DFT results

Compound	System	Theory	Remark	Result
α-cristobalite SiO2(101) with 4.9 single silanols per nm²	O atom (in C12H21O5Ti; bonded to C and Ti; accepting an H bond from O; one of 2 alike) of the adsorbed product of the step O-Ti(C5Me5)(OMe)2* + O3 → O-Ti(OMe)2(C5Me5O3)* (earlier: Ti(C5Me5)(OMe)3 binds at O-H and loses OMe as MeOH), coverage 0.61 per nm²	r²SCAN ΔSCF on r²SCAN+rVV10 geometries	its lab check passed, but had no case like this; the product may have lower forms	binding energy Eb of the oxygen 1s level with respect to the vacuum level of the surface without adsorbates (calibrated to one measured line) 537.15 eV; ΔBE(O 1s) vs. the substrate peak -0.83 eV; ΔBE_initial(O 1s) vs. substrate peak 0.15 eV; O 1s core-level shift from the substrate line (final-state part only) -0.98 eV
TS2 of Al–As bond oxidation by H2O2(aq), Al(OH)2(H2O)–AsH2 model cluster of AlAs	3 further explicit waters, etchant at 1 mol/L, multistep oxidation; at this point: 2 H transfers	B3LYP-D4/C-PCM	-	internuclear distance of the scissile Al–As bond to the leaving group 2.459 Å; imaginary frequency magnitude 347 cm^-1
initially bare TiN(100), then modified (added O: 16.8 per nm²)	recoil ejection of O from the surface, kick along the outward normal to the O atom, which has 2 O-Ti bonds to the surface and lies 3.24 Å below the highest atom, 0.71 nm² cell at 0 K	PBEsol on r²SCAN geometries	not checked against measurements	neutral O removal energy at frozen geometry 9.00 eV
dicobalt hexacarbonyl tert-butylacetylene adsorbed on amorphous Al2O3 with 7.2 F per nm²	associative (non-dissociative) adsorption at 0.45 nm⁻²	rev-vdW-DF2//r²SCAN+rVV10	not checked against measurements; one small patch, and a learned potential made the glass; the surface is metastable, as it has a lower form	binding energy to the surface (negative if bound) -1.09 eV